With HSE, we obtain for a Ge vacancy near the interface of SiO2 on Si0.5Ge0.5(001) strained to Si (4.9 Å into the Si0.5Ge0.5 from interface 2, at a site bonded to 2 Ge + 2 Si) (remark: one site in one model; this method missed its lab check) an isotropic Si-29 hyperfine coupling constant of the atom with the largest spin density, charge state +1 of -307.1 MHz.

Calculations on an O vacancy near the interface of HfSiO4 on Si(001) (0.8 Å into the amorphous HfSiO4 from interface 1, the upper (001) face of Si against HfSiO4, at a site bonded to 2 Si) with HSE (remark: one site in one model; this method missed its lab check) yield an isotropic Si-29 hyperfine coupling constant of the atom with the largest spin density, charge state +1 of -399.3 MHz.